First-principles data

| Compound | Case | Method | Remark | Energy of the proposed path's top less that on the clean surface, both relative to the gas [eV] |
|---|---|---|---|---|
| the reaction RuF5* → RuF4* + F* on Ru/Si-terminated CsCl-type RuSi(110) precovered with 10.3 F per nm² | 0.97 nm² cell | RPBE//rev-vdW-DF2 | the layer has a lower arrangement that the search missed; the surface itself rearranges; counts from the reactant's rearranged layer; the top may be too high, as its layer is in a higher form than the reactant's; the search may have missed a lower arrangement of the layer; may include a further rebuilding of the surface; the layer is metastable; no saddle was found on the path | 0.51 |